First-principles data

When H2Se on a Si(100)-(2×1) slab whose dimers each hold one OH and one H, with all OH on the same side of the row (coverage 0.85 per nm², intact) is calculated with r²SCAN+rVV10, the shortest hydrogen bond (O-H···Se, from the surface's H to the acceptor) is 2.41 Å and the largest change in Se-H bond length on adsorption is 0.014 Å.

When interstitial Mg (Mg_i) diffusion in alpha-quartz SiO2 (path: the lowest for long-range travel along one line, charge +2) is calculated with r2SCAN meta-GGA (remark: not checked against measurements), the lowest principal value of the saddle's elastic dipole less the ground state's orientation average (positive if it expands the crystal) is -2.2 eV, the middle principal value of the saddle's elastic dipole less the ground state's orientation average (positive if it expands the crystal) is 1.1 eV and the highest principal value of the saddle's elastic dipole less the ground state's orientation average (positive if it expands the crystal) is 2.1 eV.

We ran rev-vdW-DF2 on AlCl2* → AlCl* + Cl* on Co(0001) (remark: this method puts whole depositions too far uphill) and found that its reaction energy (each species adsorbed separately) is -0.30 eV.

When an O vacancy holding two H in amorphous InGaZnO4 of low density (5.53 g/cm³) (mean over sites) is calculated with DD-PBE0 + transition-state theory with r²SCAN prefactors (remark: a learned potential made the glass; not checked against measurements), the log10 of the lowest-barrier hop's rate per second (charge 0, from two H on metals to H2, at 100 °C) is -6.5, the log10 of the lowest-barrier hop's rate per second (charge 0, from two H on metals to H2, at 250 °C) is -0.9 and the log10 of the lowest-barrier hop's rate per second (charge 0, from two H on metals to H2, at 400 °C) is 2.4.

We ran r²SCAN + Boltzmann transport with a constant relaxation time on orthorhombic TaRhTe4 [Pmn2_1] (r2SCAN structure, axes a < b < c) (remark: this method missed its lab check on Hall coefficients for a constant mean free path; without dispersion, so weakly bound layers or chains may lie too far apart; its Fermi surface is small, so slight doping could change this greatly; so anisotropic that a polycrystal's value can lie far from the mean) and found that its ordinary weak-field Hall coefficient at 295 K (negative if electron-like) (field along a) is 333 ×10⁻¹⁰ m³/C, its ordinary weak-field Hall coefficient at 295 K (negative if electron-like) (field along b) is 141 ×10⁻¹⁰ m³/C, its ordinary weak-field Hall coefficient at 295 K (negative if electron-like) (field along c) is -47.3 ×10⁻¹⁰ m³/C and its ordinary weak-field Hall coefficient at 295 K (negative if electron-like) (averaged over directions) is 142 ×10⁻¹⁰ m³/C.

We ran optB86b-vdW on r²SCAN geometries on vacancy-assisted Au migration in cubic Al3Sc [Pm-3m] (on Al's site, paired with a vacancy of Al) (remark: not checked against measurements; activation energies built on it missed their lab check) and found that its migration barrier (in all three dimensions) is 1.08 eV and its top of the highest hop in which the guest moves (above the lowest guest-vacancy pair) is 1.08 eV.

When interstitial H near the interface of Si3N4 on Si(001) (0.3 Å into the Si from interface 2, bonded to 1 N at charge +1, bonded to 1 N at charge -1) is calculated with HSE06 hybrid DFT (remark: one site in one model; the H stays a proton, with its electrons on the stack's own atoms; this method missed its lab check), the effective correlation energy U (charge 0) is 0.35 eV.

We ran r²SCAN-D4//ωB97X-D3(BJ) on the gas-phase dissociative electron attachment e⁻ + Se(iPr) → Se⁻ + iPr (remark: not checked against measurements) and found that its thermochemical threshold energy at 0 K is 0.38 eV.

We ran ωB97X-D3(BJ) on gaseous GaMeBr2⁻ (doublet, anion of: dibromo(methyl)gallium) and found that its Ga-C distance is 2.012 Å, its Ga-Br distance (center to ligand) is 2.441 Å, its Br-Ga-Br angle is 106 degrees, its smallest Br-Ga-C angle is 106 degrees and its largest Br-Ga-C angle is 107 degrees.

We ran PW6B95-D3(BJ)//ωB97X-D3(BJ) on the gas-phase oxidative addition MoCp2 + H2O → MoHCp2(OH) (remark: the same calculation in ωB97M-V missed its lab check on activation energies) and found that its activation enthalpy at 298 K (from separated reactants, triplet path) is 139.0 kJ/mol.

When B2 NiAl [Pm-3m] is calculated with r2SCAN meta-GGA, the lattice constant a is 2.864 Å. In experiments on it, a = 2.89 Å (CsCl type, phase in Cr-NiAl eutectic).

We ran optB88-vdW//rev-vdW-DF2 on the reaction Mo(C2H5)I3* → MoI3* + C2H5* on Mo(110) (remark: the same calculation in rev-vdW-DF2 missed its lab check; the barrier may be too low, as DFT didn't follow the whole path) and found that its activation barrier from the adsorbed reactant is 0.32 eV.

When the dissociation of CH2C(CH)CH2* into CH2C(C)CH2* and H* on N-terminated ε-TaN(10-11) is calculated with r²SCAN+rVV10//rev-vdW-DF2 (remark: not checked against measurements), the reaction energy (each species adsorbed separately) is -0.23 eV.

When the polar dissociation of gaseous ZnCl(NSi2H6) under electron impact (negative ion: ZnCl⁻, positive ion: rearranged NSi2H6⁺) is calculated with r²SCAN-D4//ωB97X-D3(BJ) (remark: not checked against measurements), the thermochemical threshold energy at 0 K is 7.62 eV.

We ran ωB97X-D3(BJ) on the product complex of the gas-phase ligand exchange Cu(iPr-amd) + AlH3 → CuH + AlH2(iPr-amd) (singlet; iPr-amd: N,N'-diisopropylacetamidinate) and found that its C-Al Mayer bond order (additional bond between the two reactants) is 0.13 and its total Hirshfeld charge on the first reactant's atoms is 0.21 e.

We ran rev-vdW-DF2//r²SCAN+rVV10 on the reaction O-H* + Ir(acac)3 → O-Ir(acac)2* + Hacac (first ligand exchange) on hydroxylated monoclinic HfO2(-111) with 2.3 terminal and 2.3 bridging OH/nm² (1.31 nm² cell) (remark: not checked against measurements; a structure isn't fully relaxed) and found that its reaction energy (from the separated reactants to the separated products) is 0.91 eV, its reaction energy (from the separated reactants to the separated products, at the best site found) is -0.79 eV and its reaction energy (from the separated reactants to the adsorbed products, before desorption) is -0.72 eV.